Simulation summary

| crystal | method | V/N [A^3/atom] |
|---|---|---|
| γ′-Ni$_3$Al | SevenNet-l3i5 (machine-learned potential) | 11.2 |